DFT results

PBEsol ΔSCF on r2SCAN+rVV10 geometries predicts that an O atom (in C7H12HfNO; bonded to H and Hf; accepting an H bond from O, donating an H bond to O) of the adsorbed product of the step O-Hf(C5H5)(NMe2)2* + H2O → O-Hf(C5H5)(NMe2)(OH)* + HNMe2 (earlier: HfCp(NMe2)3 binds at O-H and loses NMe2 as HNMe2) on α-cristobalite SiO₂(101) surface with 4.9 single silanol groups per nm² (adsorbed at a surface density of 0.61 × 10¹⁴ per cm²) (remark: its lab check passed, but had no case like this; the product may have lower forms) has a binding energy E_b of the oxygen 1s level with respect to the vacuum level of the surface without adsorbates (calibrated to one measured line) of 537.33 eV and an O 1s chemical shift referenced to the substrate's own O 1s line of -0.61 eV.
r2SCAN + T-matrix and Boltzmann transport gives a Si-for-Ga substitution (Si_Ga) in IGZO in R3m, No. 160 (ordered structure, +1 charge state, defect concentration 1×10²⁰ cm⁻³, 300 K, RTA, electron-phonon scattering neglected) (remark: this method missed its lab check on dopants that give free carriers; the defect's scattering is probably a little low; the real, disordered material conducts heat much less well) a phonon frequency at 50% thermal conductivity accumulation of 1.7 THz and a mean free path below which phonons carry 50% of the heat of 190 nm.